1. Ge2N2O (Cmc21), uniaxial [010] strain of -1%: BEEF-vdW energy relative to the unstrained structure 0.705 meV atom⁻¹, uniaxial normal stress (compression negative) -1.351 GPa
2. ordered Si0.4375Ge0.5625 (P3m1), uniaxial [0001] strain of +1.6%: r2SCAN energy relative to the unstrained structure 3.261 meV atom⁻¹, uniaxial normal stress (compression negative) 3.007 GPa
3. ordered In0.5Ga0.25Al0.25P (Pm), uniaxial [010] strain of -3%: PET-OMAD-S (machine-learned potential) energy relative to the unstrained structure 6.150 meV atom⁻¹, uniaxial normal stress (compression negative) -2.906 GPa
4. ordered ZnS0.5Te0.5 (P3m1), -1.2% (11-20) biaxial strain: Stillinger-Weber (force field) energy relative to the unstrained structure 3.224 meV atom⁻¹, average in-plane normal stress (+ tensile, − compressive) -1.793 GPa
5. GeSi2 (I41/amd), +2.4% (001) biaxial strain: GFN1-xTB (tight binding) energy relative to the unstrained structure 9.146 meV atom⁻¹, average in-plane normal stress (+ tensile, − compressive) 2.596 GPa
6. Ba2ZrPbO6 (Fm-3m), -1% uniaxial strain along [111]: vdW-DF-C09 energy relative to the unstrained structure 0.897 meV atom⁻¹, uniaxial normal stress (compression negative) -1.895 GPa
7. Mg2Al2Te4Se (P-3m1), uniaxial [1-100] strain of +1%: PET-OMAD-S+D3(BJ) (machine-learned potential) energy relative to the unstrained structure 0.413 meV atom⁻¹, uniaxial normal stress (compression negative) 0.528 GPa
8. In2PAs (P3m1), -1.2% biaxial strain in the (0001) plane: r2SCAN energy relative to the unstrained structure 3.353 meV atom⁻¹, average in-plane normal stress (+ tensile, − compressive) -1.682 GPa